First-principles data

When a sheet of InGaSeTe (space group R3m) (2 layers) is calculated with PET-OMat-S+D3(BJ) (machine-learned potential), the cleavage energy is 0.3 J/m2. We ran DFT (PBEsol) on the (010) face of tin monosulfide (SnS) (space group #62) (6.0 Å thick layer) and found that its ionization energy is 4.9 eV. As measured, SnS (Pnma) has an ionisation energy of 4.71 eV (single crystal, 300 K, XPS). We ran PET-OMat-S+D3(BJ) (machine-learned potential) on Ti4N4Cl3Br (space group Fmm2) and found that its shear modulus (Hill average) is 35.79 GPa, its Young's modulus (Hill average) is 85.92 GPa and its Poisson's ratio (Hill average) is 0.200. We ran PET-OMAD-S (machine-learned potential) on Cl substituting for Se (site 5 of 5) in Nb4S3Se5 (space group P3m1) (1 in 15) (remark: doubtful: it includes the strain energy of another functional's geometry) and found that its substitution energy is -1.0 eV. When the (11-20) face of AgCrTe₂ (space group #160) (6.2 Å thick layer) is calculated with DFT (PBE), the surface energy is 0.3 J/m2. We ran HSE06 hybrid DFT on a two-dimensional structure of GeBi₂Te₄ (space group #166) (layer count 1) and found that its calculated smallest direct gap is 1.474 eV. As measured, bulk GeBi2Te4 (R-3m) has a band gap of 0.2 eV (0 K). We ran DFT (PBE) on Tl3AsSe2S (space group Cm) and found that its calculated band gap is 0.9 eV. We ran DFT (PBEsol) on the (110) face of MnFePdSi (space group #216) (8.2 Å thick layer) and found that its surface energy is 1.9 J/m2.